| crystal | space group | case | method | remark | result |
|---|---|---|---|---|---|
| monoclinic hafnium(IV) oxide | - | defect pair of a S-for-O substitution and a C-for-O substitution, most stable configuration of each charge state | DFT-HSE06 | not checked against measurements | lowest principal value of the force dipole tensor at defect charge q = -2, Fermi level at the top of the valence band (positive when it dilates the crystal) 5.6 eV; second-largest principal value of the elastic dipole tensor P_ij at q = -2 with the Fermi level at the valence band edge (positive sign for expansion) 19.2 eV; maximum principal elastic dipole, charge -2, E_F − E_VBM = 0 (positive for expansion) 30.3 eV |
| OH/H-terminated AlN(10-10) (one OH on each top-layer Al, one H on each top-layer N) | - | Hf atom (in C8H25HfN4; bonded to 4 N, and to 2 O of the surface) of reacted Hf(NMe2)4 (split into C6H18HfN3 (on O) and C2H7N (with H from the slab, with no bond to the surface)), θ = 1.08 nm⁻² | PBEsol ΔSCF on r2SCAN+rVV10 geometries | not checked against measurements; the surface is metastable, as it has a lower form; other products may be lower; less sure for a transition metal in a compound | ΔE_b(Hf 4f7/2) with respect to Hf with 4 N nearest neighbors in gaseous Hf[N(CH3)2]4 -0.67 eV |
| dissociation of adsorbed Ni(CH₂CHCH₂)₂ into adsorbed Ni(CH₂CHCH₂)(CH₂CHCH) and H on the Cl-covered, Si-terminated NiSi₂(111) surface (7.8 Cl nm⁻²) | - | 1.15 nm² surface supercell | harmonic transition-state theory on optB88-vdW//rev-vdW-DF2 | the same calculation in rev-vdW-DF2 missed its lab check on clean surfaces' barriers; it may split as it lands; the surface itself rearranges; the layer rearranges into a higher form than its reference, and a lower one may exist; may be too fast, as any rise to the separated fragments isn't counted | log10(k_1/s⁻¹), forward step, T = 200 °C -9.7; log10(k_1/s⁻¹), forward step, T = 300 °C -5.9; log10(k_1/s⁻¹), forward step, T = 400 °C -3.2 |
| amorphous InGaZnO4 of low density (5.24 g/cm³) | - | O atom (bonded to 3 In and 1 Zn; 3.43 Å from the defect) at an O vacancy holding two H (charge 0; as two H on metals; the missing O was bonded to 1 In, 1 Ga and 1 Zn; nearest metals Ga at 1.7 Å, Zn at 2.0 Å, In at 2.6 Å, Zn at 3.0 Å and In at 3.6 Å) | LAK on r2SCAN geometries | such values missed their lab check; a learned potential made the glass; includes a lasting rearrangement of the glass | electric quadrupole coupling constant C_Q of the O-17 nucleus 3.06 MHz |
| IrSi | Pnma | free-standing 1.07 nm diameter [001] nanowire, 40 atoms per repeat, as Ir20Si20 | DFT-r2SCAN | - | average relaxation-induced bond strain with respect to the ideal as-cut geometry -1.4 %; maximum internuclear distance across the wire 10.2 Å |
| clean α-Al₂O₃(0001) | - | surface Al atom (bonded to 3 O, and to S of the adsorbate; 0.5 Å above the adsorbate-free surface's top heavy atom) beside intact adsorbed COS, θ = 0.73 nm⁻² | r2SCAN on r2SCAN+rVV10 geometries | - | Bader effective charge of aluminum in the ground state 2.44 e; atoms-in-molecules (AIM) charge on Al with the core vacancy present and its charge counted 2.75 e |
| a Si dangling bond (backed by two N and one O) near the interface of SiO2 on Si3N4 | - | 0.7 Å into the amorphous Si3N4 from interface 2, total charge +1, reaction: Si-H → bare Si + H on a nearby anion | HISS + transition-state theory with a kT/h prefactor | one path at one site in one model; not checked against measurements | common logarithm of the zero-point-corrected back-reaction rate in s⁻¹ at 125 °C -17.9; common logarithm of the zero-point-corrected back-reaction rate in s⁻¹ at 400 °C -5.1 |
| α-cristobalite SiO₂(101) surface with 4.9 single silanol groups/nm² | - | reaction O-H* + InMe2(dmp) → O-InMe(dmp)* + CH4 (first ligand exchange; dmp = 3-dimethylaminopropyl), 1.63 nm² surface cell | r2SCAN+rVV10 | - | energy of the slab's highest occupied state with respect to vacuum prior to reaction -8.31 eV; slab ε_LUMO referenced to the vacuum level (before reaction) -1.60 eV; surface-normal dipole of the simulation cell at the TS minus that of the surface before reaction (positive outwards) 0.82 e Å |